Simulation summary

CaH<sub>6</sub>KRh (F-43m) by r2SCAN → average QTAIM atomic volume of K 17.4 Å^3, average QTAIM atomic volume of Ca 14.8 Å^3, average QTAIM atomic volume of Rh 17.2 Å^3, average QTAIM atomic volume of H 9.4 Å^3
PrVGe3 (P63/mmc) by r2SCAN → average QTAIM atomic volume of Pr 20.0 Å^3, average QTAIM atomic volume of V 11.8 Å^3, average QTAIM atomic volume of Ge 21.8 Å^3
Li4Sr3Sb4 (Immm) by r²SCAN+rVV10 → average QTAIM atomic volume of Li 4.0 Å^3, average QTAIM atomic volume of Sr 20.8 Å^3, average QTAIM atomic volume of Sb 51.4 Å^3
NbSn<sub>2</sub>Ti<sub>5</sub> (I4/mmm) by r2SCAN → average QTAIM atomic volume of Ti 13.8 Å^3, average QTAIM atomic volume of Nb 23.3 Å^3, average QTAIM atomic volume of Sn 26.4 Å^3